Simulation summary

| crystal | symmetry | functional | density [g/cm3] | energy above the convex hull of competing phases [meV/atom] | E_coh per atom [eV atom⁻¹] | Fermi-level density of states [per eV per atom] |
|---|---|---|---|---|---|---|
| NiPZr | P6_3/mmc | DFT-r2SCAN | 6.80 | -46 | 5.83 | 0.56 |